monoclinic HfO2(010) between TiN(001) electrodes with 7.5 more O per nm², O vacancy (1.6 Å into the monoclinic HfO2(010) from the electrode's outer plane; nearest its centre are Hf at 2.1 Å, Ti at 2.1 Å and O at 2.2 Å) in a stack by PBEsol on r²SCAN geometries (remark: atoms' shifts narrowly missed their lab check; one small model of the interface; a lower structure may be missing) -> defect-induced initial-state N 1s core-level shift for one atom 3.1 Å from the defect center 0.14 eV, defect-induced initial-state Hf 4f core-level shift for one atom 3.1 Å from the defect center -0.02 eV, defect-induced initial-state Ti 2p core-level shift for one atom 3.2 Å from the defect center 0.10 eV, defect-induced initial-state O 1s core-level shift for one atom 3.2 Å from the defect center 0.14 eV, defect-induced initial-state Ti 2p core-level shift for one atom 3.4 Å from the defect center 0.11 eV
o-Hf₀.₅Zr₀.₅O₂ layer with a TiN(111) electrode on each side, N on O's site (1.4 Å outside the electrode's outer plane that the polarization points away from; nearest its centre are N at 0.0 Å, Ti at 2.1 Å and Ti at 2.1 Å) in a stack by PBEsol on r²SCAN geometries (remark: atoms' shifts narrowly missed their lab check; one small model of the interface; the stack's own moments are left out) -> defect-induced initial-state N 1s core-level shift for one atom 3.0 Å from the defect center -0.02 eV, defect-induced initial-state O 1s core-level shift for one atom 3.0 Å from the defect center -0.07 eV, defect-induced N 1s core-level binding energy shift (initial-state approximation, mean of 2 atoms at 3.1 Å from the defect centre) -0.02 eV, defect-induced initial-state O 1s core-level shift for one atom 3.3 Å from the defect center -0.04 eV, defect-induced initial-state Ti 2p core-level shift for one atom 3.6 Å from the defect center 0.02 eV, defect-induced initial-state Hf 4f core-level shift for one atom 3.6 Å from the defect center 0.02 eV
Si₃N₄/Al₀.₂₅Ga₀.₇₅N system (polar Al₀.₂₅Ga₀.₇₅N orientations), N vacancy (charge -1; 1.8 Å into the amorphous Si3N4 from the interface at the N face (000-1) of Al0.25Ga0.75N; nearest its centre are Si at 1.8 Å, Si at 1.9 Å and N at 2.6 Å) in a stack by PBEsol on HSE06 geometries (remark: atoms' shifts narrowly missed their lab check; one small model of the interface) -> defect-induced initial-state N 1s core-level shift for one atom 2.9 Å from the defect center -0.56 eV, defect-induced initial-state N 1s core-level shift for one atom 3.0 Å from the defect center -2.34 eV, defect-induced ΔEB(N 1s) (initial state, one atom 3.1 Å from the defect center, lower of 2 distinct values there) -0.50 eV, initial-state contribution to the defect-induced N 1s binding-energy shift ΔEB of an individual atom 3.1 Å from the defect center (algebraically higher of 2 distinct shifts at that distance) -0.13 eV, defect-induced initial-state Ga 2p core-level shift for one atom 3.2 Å from the defect center -0.09 eV, defect-induced initial-state N 1s core-level shift for one atom 3.2 Å from the defect center -0.65 eV
amorphous HfO2 and amorphous SiO2 between TiN(001) electrodes with 1.7 more O per nm², O vacancy (2.1 Å into the amorphous HfO2 from the electrode's outer plane; nearest its centre are N at 0.1 Å, Hf at 1.9 Å and Ti at 2.0 Å) in a stack by PBEsol on r²SCAN geometries (remark: atoms' shifts narrowly missed their lab check; one small model of the interface; includes a wider rearrangement of the stack; atoms move off their sites) -> defect-induced initial-state N 1s core-level shift for one atom 0.1 Å from the defect center -1.30 eV, defect-induced initial-state Hf 4f core-level shift for one atom 1.9 Å from the defect center -0.33 eV, defect-induced initial-state Ti 2p core-level shift for one atom 2.0 Å from the defect center -0.39 eV, defect-induced initial-state Hf 4f core-level shift for one atom 2.0 Å from the defect center -0.22 eV, defect-induced O 1s core-level binding energy shift (initial-state approximation, mean of 2 atoms at 2.8 Å from the defect centre) -0.03 eV, defect-induced initial-state N 1s core-level shift for one atom 2.8 Å from the defect center -0.06 eV
Al₂O₃ on (0001)-oriented Al₀.₂₅Ga₀.₇₅N, O vacancy with added 2 F (charge 0; 1.2 Å into the amorphous Al2O3 from the interface at the N face (000-1) of Al0.25Ga0.75N; nearest its centre are F at 1.0 Å, F at 1.2 Å and Al at 1.7 Å) in a stack by PBEsol on HSE06 geometries (remark: atoms' shifts narrowly missed their lab check; one small model of the interface; the glass has partly ordered) -> defect-induced initial-state N 1s core-level shift for one atom 2.8 Å from the defect center 0.17 eV, defect-induced initial-state O 1s core-level shift for one atom 2.9 Å from the defect center -0.08 eV, defect-induced initial-state O 1s core-level shift for one atom 3.1 Å from the defect center -0.56 eV, defect-induced initial-state Ga 2p core-level shift for one atom 3.1 Å from the defect center 0.00 eV, defect-induced initial-state N 1s core-level shift for one atom 3.1 Å from the defect center 0.22 eV, defect-induced initial-state O 1s core-level shift for one atom 3.2 Å from the defect center -0.50 eV
Si₃N₄/Si(001), N dangling bond (backed by two Si) with added F (charge 0; at the interface; nearest its centre are F at 0.7 Å, N at 0.7 Å and Si at 2.0 Å) in a stack by PBEsol on HSE06 geometries (remark: atoms' shifts narrowly missed their lab check; one small model of the interface) -> defect-induced initial-state N 1s core-level shift for one atom 0.7 Å from the defect center 2.31 eV, defect-induced initial-state Si 2p core-level shift for one atom 2.0 Å from the defect center 0.17 eV, defect-induced initial-state Si 2p core-level shift for one atom 2.2 Å from the defect center 0.31 eV, defect-induced initial-state N 1s core-level shift for one atom 2.5 Å from the defect center -0.31 eV, defect-induced initial-state Si 2p core-level shift for one atom 2.8 Å from the defect center -0.03 eV, defect-induced initial-state N 1s core-level shift for one atom 2.8 Å from the defect center 0.14 eV
4H-SiC substrate with its polar faces covered by nitrided SiO₂, O vacancy (charge 0; 3.0 Å into the amorphous SiO2 from the interface at the Si face (0001) of 4H-SiC; nearest its centre are Si at 1.4 Å, Si at 1.5 Å and O at 1.9 Å) in a stack by PBEsol on HSE06 geometries (remark: atoms' shifts narrowly missed their lab check; one small model of the interface) -> defect-induced initial-state N 1s core-level shift for one atom 2.6 Å from the defect center -0.03 eV, defect-induced N 1s core-level binding energy shift (initial-state approximation, mean of 2 atoms at 2.7 Å from the defect centre) -0.15 eV, defect-induced ΔEB(Si 2p) (initial state, one atom 2.7 Å from the defect center, lower of 2 distinct values there) -0.08 eV, initial-state contribution to the defect-induced Si 2p binding-energy shift ΔEB of an individual atom 2.7 Å from the defect center (algebraically higher of 2 distinct shifts at that distance) -0.01 eV, defect-induced initial-state O 1s core-level shift for one atom 2.7 Å from the defect center 0.14 eV, defect-induced initial-state Si 2p core-level shift for one atom 2.9 Å from the defect center -0.10 eV
SiO2 on Si3N4 (model 2), N dangling bond (backed by two Si) (charge +1; 1.1 Å into the amorphous Si3N4 from the interface; nearest its centre are N at 0.0 Å, N at 1.7 Å and Si at 1.7 Å) in a stack by PBEsol on HSE06 geometries (remark: atoms' shifts narrowly missed their lab check; one small model of the interface) -> defect-induced initial-state N 1s core-level shift for one atom 0.0 Å from the defect center 2.78 eV, defect-induced initial-state N 1s core-level shift for one atom 1.7 Å from the defect center 3.92 eV, defect-induced Si 2p core-level binding energy shift (initial-state approximation, mean of 2 atoms at 1.7 Å from the defect centre) 1.62 eV, defect-induced initial-state N 1s core-level shift for one atom 3.0 Å from the defect center 1.02 eV, initial-state N 1s BE shift due to the defect for the atom with the 3rd highest of 3 distinct values 3.1 Å from its center 0.92 eV, defect-induced chemical shift of the nitrogen 1s binding energy (initial state, one atom, 2nd highest value among 3 environments at 3.1 Å from the defect centre) 1.15 eV